Simulation summary

crystal  symmetry  theory  remark  result  measured
Sr2RuSnO6  P4/mmm  SevenNet-l3i5 (machine-learned potential)  -  G_VRH 70.47 GPa; Hill-averaged Young's modulus 183.2 GPa; c11 256.4 GPa; c12 128.2 GPa; c13 92.33 GPa; c33 240.3 GPa  -
CdSnAsBi  R3m  PET-OMAD-S (machine-learned potential)  -  G_VRH 11.93 GPa; Hill-averaged Young's modulus 32.42 GPa; c11 73.59 GPa; c12 37.12 GPa; c13 19.56 GPa; c33 54.42 GPa  -
LaMnPb2  I4/mmm  PET-OMat-S (machine-learned potential)  not the ground state  G_VRH 24.18 GPa; Hill-averaged Young's modulus 61.91 GPa; c11 85.78 GPa; c12 32.24 GPa; c13 35.59 GPa; c33 53.62 GPa  -
Na3LiBrCl3  Ima2  SevenNet-l3i5+D3(BJ) (machine-learned potential)  -  G_VRH 2.62 GPa; Hill-averaged Young's modulus 7.53 GPa; maximum phonon frequency at Γ (simulation cell) 368.9 cm^-1; total-energy difference E − E(ordered R3m) 0.697 meV/atom; ν (Hill average) 0.437; speed of sound (longitudinal, polycrystalline) 3.427 km s⁻¹  -
MgCaZnO3  P3m1  MACE-MPA-0 (machine-learned potential)  -  G_VRH 26.22 GPa; Hill-averaged Young's modulus 71.60 GPa; c11 137.2 GPa; c12 65.72 GPa; c13 55.95 GPa; c33 167.5 GPa  -
MgCdCa8Se10  P3m1  MACE-MPA-0 (machine-learned potential)  -  G_VRH 13.34 GPa; Hill-averaged Young's modulus 36.06 GPa; c11 54.98 GPa; c12 44.06 GPa; c13 20.40 GPa; c33 85.25 GPa  -
Li2CrO4  Cmcm  PET-OMAD-S (machine-learned potential)  -  G_VRH 24.86 GPa; Hill-averaged Young's modulus 64.63 GPa; ν (Hill average) 0.300; speed of sound (longitudinal, polycrystalline) 5.479 km s⁻¹; speed of sound (shear waves, polycrystal) 2.929 km s⁻¹; elastic-constant Debye temperature TD 442.9 K  -
Mn2STe  R-3m  PET-OMat-S (machine-learned potential)  -  G_VRH 33.79 GPa; Hill-averaged Young's modulus 82.99 GPa; c11 90.71 GPa; c12 32.22 GPa; c13 26.22 GPa; c33 107.5 GPa  -
ReO3-type WO3  -  r2SCAN meta-GGA  -  G_VRH 136.4 GPa; Hill-averaged Young's modulus 347.8 GPa; energy relative to the P6/mmm phase -0.81 meV/atom; ν (Hill average) 0.275; speed of sound (longitudinal, polycrystalline) 7.912 km s⁻¹; speed of sound (shear waves, polycrystal) 4.408 km s⁻¹  -
InAlAs2  P3m1  PET-OMat-S (machine-learned potential)  -  G_VRH 30.59 GPa; Hill-averaged Young's modulus 77.46 GPa; c11 98.04 GPa; c12 38.46 GPa; c13 27.33 GPa; c33 114.6 GPa  -
In2ScAlO4  P-3m1  PBE+U  doubtful  G_VRH 63.22 GPa; Hill-averaged Young's modulus 162.3 GPa; c11 219.9 GPa; c12 85.78 GPa; c13 44.18 GPa; c33 347.8 GPa  -
Sr2OI2  Cmmm  SevenNet-0 (machine-learned potential)  -  G_VRH 10.93 GPa; Hill-averaged Young's modulus 29.10 GPa; ν (Hill average) 0.332; speed of sound (longitudinal, polycrystalline) 3.044 km s⁻¹; speed of sound (shear waves, polycrystal) 1.528 km s⁻¹; elastic-constant Debye temperature TD 161.4 K  -
rock salt MgS  -  MACE-MPA-0 (machine-learned potential)  -  G_VRH 49.29 GPa; Hill-averaged Young's modulus 121.2 GPa; c11 131.4 GPa; c12 46.28 GPa; c44 54.34 GPa; ν (Hill average) 0.230  -
Cd3HgSe3Te  P3m1  PET-OMAD-S (machine-learned potential)  -  G_VRH 13.65 GPa; Hill-averaged Young's modulus 37.38 GPa; c11 66.53 GPa; c12 41.22 GPa; c13 33.64 GPa; c33 78.13 GPa  -
Ga2AlAs3  P3m1  SevenNet-l3i5 (machine-learned potential)  -  G_VRH 29.58 GPa; Hill-averaged Young's modulus 76.47 GPa; c11 105.4 GPa; c12 41.81 GPa; c13 36.31 GPa; c33 112.8 GPa  -
vacancy-ordered double perovskite Cs2SnCl6  Fm-3m  r2SCAN meta-GGA  -  G_VRH 6.45 GPa; Hill-averaged Young's modulus 16.39 GPa; c11 18.13 GPa; c12 8.77 GPa; c44 8.00 GPa  -
Rb2LiRhBr6  P-3m1  PET-MAD-S 1.6 (machine-learned potential)  -  G_VRH 5.10 GPa; Hill-averaged Young's modulus 13.55 GPa; c11 29.39 GPa; c12 9.17 GPa; c13 3.38 GPa; c33 28.60 GPa  -
CaZrAg2Pb2  P-62m  PET-MAD-S 1.6 (machine-learned potential)  -  G_VRH 24.70 GPa; Hill-averaged Young's modulus 66.14 GPa; c11 93.16 GPa; c12 46.71 GPa; c13 61.15 GPa; c33 93.71 GPa  -
In4P3As  Amm2  GFN1-xTB (tight binding)  -  G_VRH 22.09 GPa; Hill-averaged Young's modulus 59.39 GPa; ν (Hill average) 0.344; calculated Vickers hardness (empirical relation) 3.335 GPa; speed of sound (longitudinal, polycrystalline) 4.388 km s⁻¹; speed of sound (shear waves, polycrystal) 2.137 km s⁻¹  -
Al4Sb3As  P-43m  MACE-MPA-0+D3(BJ) (machine-learned potential)  -  G_VRH 27.26 GPa; Hill-averaged Young's modulus 71.61 GPa; c11 87.68 GPa; c12 52.20 GPa; c44 36.36 GPa; ν (Hill average) 0.314  -
Ge  P43212  GFN1-xTB (tight binding)  -  G_VRH 38.20 GPa; Hill-averaged Young's modulus 94.24 GPa; E − E_lonsdaleite 144.0 meV/atom; ν (Hill average) 0.234; calculated Vickers hardness (empirical relation) 5.768 GPa  Ge (Fd-3m): shear modulus = 52 GPa (300 K, sqrt(C44(C11-C12)/2) from single-crystal constants), Young's modulus = 131.9 GPa (298 K), Poisson's ratio = 0.28, microindentation hardness = 800 kgf/mm², or 7.85 GPa (single crystal)
Al6N5Sb  Cm  PET-OMat-S (machine-learned potential)  -  G_VRH 65.05 GPa; Hill-averaged Young's modulus 159.9 GPa; ν (Hill average) 0.229; speed of sound (longitudinal, polycrystalline) 7.017 km s⁻¹; speed of sound (shear waves, polycrystal) 4.159 km s⁻¹; elastic-constant Debye temperature TD 583.0 K  -
ZnS  P63/mmc  DFT (PBEsol)  -  G_VRH 13.80 GPa; Hill-averaged Young's modulus 39.55 GPa; energy relative to the P63mc (form 1) phase 293.5 meV/atom  ZnS (F-43m): Young's modulus = 74.5 GPa (Cleartran grade); ZnS (cubic, F-43m): shear modulus = 31.5 GPa
WTeO6  P4mm  DFT (PBEsol)  -  G_VRH 121.0 GPa; Hill-averaged Young's modulus 302.7 GPa; c11 375.7 GPa; c12 221.3 GPa; c13 55.79 GPa; c33 419.4 GPa  -
Co2NiPt  I4/mmm  EAM (force field)  -  G_VRH 57.85 GPa; Hill-averaged Young's modulus 158.0 GPa; c11 232.3 GPa; c12 174.4 GPa; c13 177.4 GPa; c33 241.9 GPa  -
PbGeSi4  Imm2  PET-MAD-S 1.6 (machine-learned potential)  -  G_VRH 39.39 GPa; Hill-averaged Young's modulus 99.23 GPa; ν (Hill average) 0.260; speed of sound (longitudinal, polycrystalline) 5.142 km s⁻¹; speed of sound (shear waves, polycrystal) 2.930 km s⁻¹; elastic-constant Debye temperature TD 337.8 K  -
Zn3STe2  I-4m2  Stillinger-Weber (force field)  -  G_VRH 29.19 GPa; Hill-averaged Young's modulus 77.69 GPa; c11 133.9 GPa; c12 51.29 GPa; c13 58.44 GPa; c33 92.86 GPa  -
Cd3STe2  I-4m2  DFT (PBE)  -  G_VRH 14.04 GPa; Hill-averaged Young's modulus 37.74 GPa; c11 64.75 GPa; c12 23.11 GPa; c13 34.35 GPa  -
GaAl2P3  P3m1  GFN1-xTB (tight binding)  -  G_VRH 36.34 GPa; Hill-averaged Young's modulus 92.11 GPa; c11 121.3 GPa; c12 42.43 GPa; c13 34.67 GPa; c33 127.2 GPa  -
BiSbSeTe2  R3m  PET-MAD-S 1.6+D3(BJ) (machine-learned potential)  -  G_VRH 18.91 GPa; Hill-averaged Young's modulus 47.29 GPa; c11 68.13 GPa; c12 20.12 GPa; c13 19.21 GPa; c33 39.91 GPa  -
Ga3AlP3Sb  Amm2  PET-MAD-S 1.6 (machine-learned potential)  -  G_VRH 40.33 GPa; Hill-averaged Young's modulus 101.2 GPa; ν (Hill average) 0.254; calculated Vickers hardness (empirical relation) 6.089 GPa; speed of sound (longitudinal, polycrystalline) 5.412 km s⁻¹; speed of sound (shear waves, polycrystal) 3.107 km s⁻¹  -
FeCo2Ni  P4/mmm  SevenNet-l3i5 (machine-learned potential)  -  G_VRH 121.0 GPa; Hill-averaged Young's modulus 333.8 GPa; c11 667.9 GPa; c12 278.1 GPa; c13 405.6 GPa; c33 665.5 GPa  -